Crystal  Space group  Case  Method  WF [eV]
Ca3InO  Pm-3m  (210) surface  DFT-r2SCAN  2.78
tetragonal PrNi$_{2}$B$_{2}$C (213) surface  I4/mmm  ISPIN = 1  DFT-r2SCAN  3.37
orthorhombic Ta$_{3}$GaC (010) surface  Cmcm  -  DFT-r2SCAN  4.54
tetragonal ordered Ba$_{0.5}$Ca$_{0.5}$Tl$_{3}$ (113) surface  P4/mmm  -  DFT-r2SCAN  3.11
tetragonal CaCo$_{2}$Si$_{2}$ (103) surface  I4/mmm  ISPIN = 1  DFT-PBEsol  3.94
DyGaSn  P63/mmc  (10-14) surface  DFT-r2SCAN  3.95
monoclinic ScZr$_{4}$Os$_{5}$ (40-1) surface  C2/m  -  DFT-r2SCAN  3.92
Ni11BeGe4  I4/mmm  (112) surface, no spin  DFT-r2SCAN  4.94
CsAuZn  R-3m  (01-15) surface  DFT-r2SCAN  2.17
CaPd4As2  P42/mnm  (211) surface  DFT-r2SCAN  4.38
orthorhombic Ta$_{2}$VRe$_{2}$ (001) surface  Cmcm  -  DFT-r2SCAN  4.75
Ca3IrN3  Cmcm  (010) surface  DFT-r2SCAN  3.04
Cs2Ag  P21/m  (10-4) surface  DFT-r2SCAN  2.00
tetragonal OsIr$_{3}$Al$_{4}$ (201) surface  P4/mmm  -  DFT-r2SCAN  5.05
D0a Cu$_{3}$Al (121) surface  -  -  DFT-r2SCAN  4.77
TaNbRe2  Fm-3m  (211) surface  DFT-r2SCAN  4.06
Sc5Ta2B12  Immm  (116) surface  DFT-r2SCAN  3.92
NbW3  R-3m  (02-21) surface  DFT-r2SCAN  4.02
YMg3Rh  P21/m  (10-1) surface  DFT-r2SCAN  3.32
LiMgGa  Pnma  (210) surface  DFT-r2SCAN  3.75
orthorhombic ordered Zr$_{0.25}$Ti$_{0.75}$ (201) surface  Pmmn  -  DFT-r2SCAN  3.71
orthorhombic Li$_{2}$Rh$_{3}$Si$_{5}$ (211) surface  Ibam  -  DFT-r2SCAN  4.44
Ti2NbTe6  P-31m  (0001) surface  r2SCAN+D4  4.86
cubic RaNbO$_{3}$ (211) surface  Pm-3m  -  DFT-r2SCAN  2.36
monoclinic Na$_{2}$NbSe$_{3}$ (10-1) surface  C2/m  -  r2SCAN+rVV10  3.69
tetragonal LiNiRhSb (101) surface  P4/nmm  ISPIN = 1  DFT-PBEsol  3.22
cubic RuOs$_{3}$Si$_{4}$ (211) surface  Im-3m  -  DFT-r2SCAN  4.97
orthorhombic ScHfB$_{4}$ (134) surface  Immm  -  DFT-PBEsol  3.81
tetragonal YbW$_{4}$C$_{4}$ (110) surface  I4/m  -  DFT-r2SCAN  2.51
tetragonal TiV$_{2}$Cu (100) surface  P4/nmm  -  DFT-r2SCAN  3.76
cubic CoRu$_{3}$Ga$_{4}$ (211) surface  Im-3m  -  DFT-r2SCAN  4.65
tetragonal Ta$_{5}$Al$_{3}$ (113) surface  P-4m2  -  DFT-r2SCAN  4.50